Simulation summary

2H-tungsten diselenide, complex formed by an interstitial H atom and an interstitial H atom, 2H polytype, at the measured lattice, charge 0, atom: Se with 3 W at 2.50 to 2.52 Å, 2.2 Å from the defect / r2SCAN ΔSCF (remark: such values missed their lab check, which had only other elements) / ΔBE(Se 3d) vs. defect-free bulk 0.05 eV / initial-state component of the selenium 3d XPS chemical shift, referenced to the defect-free host 0.04 eV / final-state relaxation contribution to the Se 3d BE shift from the perfect-lattice value 0.01 eV
IGZO in No. 10, Se substituting for O, Ga and Zn ordered in rows, charge +4, on the O site with 1 Ga at 1.94 Å and 3 In at 2.21 to 2.23 Å, atom: Se with 2 O at 1.78 to 1.85 Å, 3 In at 2.52 to 3.09 Å, 1 Ga at 2.77 Å and 1 Zn at 2.83 Å, part of the defect / r2SCAN ΔSCF (remark: such values missed their lab check, which had only other elements) / Se 3d core-level shift with respect to Se_O in the 0 charge state 4.64 eV / initial-state component of the Se 3d XPS chemical shift, referenced to selenium substituting for oxygen in the 0 charge state 4.56 eV / core-hole screening contribution to the Se 3d binding-energy shift with respect to substitutional Se_O with charge 0 0.08 eV
wurtzite zinc oxide in No. 186, Se substituting for O, charge +2, atom: Se with 1 O at 1.94 Å and 4 Zn at 2.39 to 2.61 Å, part of the defect / r2SCAN ΔSCF (remark: such values missed their lab check, which had only other elements; less sure, as charge may have moved towards the hole) / Se 3d core-level shift with respect to Se_O in the 0 charge state 2.34 eV / core-hole screening contribution to the Se 3d binding-energy shift with respect to substitutional Se_O with charge 0 -0.23 eV
diamond cubic Si in Fd-3m, Se on Si's site next to Se on Si's site, charge +2, atom: Se with 3 Si at 2.39 to 2.40 Å, part of the defect / r2SCAN ΔSCF (remark: such values missed their lab check, which had only other elements; one k-point can split like atoms by about 0.3 eV; less sure, as charge may have moved towards the hole) / Se 3d core-level shift with respect to Se_Si in the 0 charge state 0.46 eV / core-hole screening contribution to the Se 3d binding-energy shift with respect to substitutional Se_Si with charge 0 0.32 eV
monoclinic hafnium oxide, Se substituting for O, charge +2, on the O site with 3 Hf at 2.04 to 2.14 Å, atom: Se with 2 O at 1.92 to 2.34 Å and 8 Hf at 2.53 to 3.47 Å, part of the defect / r2SCAN ΔSCF (remark: such values missed their lab check, which had only other elements) / Se 3d core-level shift with respect to Se_O in the 0 charge state 2.61 eV / initial-state component of the Se 3d XPS chemical shift, referenced to selenium substituting for oxygen in the 0 charge state 2.67 eV / core-hole screening contribution to the Se 3d binding-energy shift with respect to substitutional Se_O with charge 0 -0.06 eV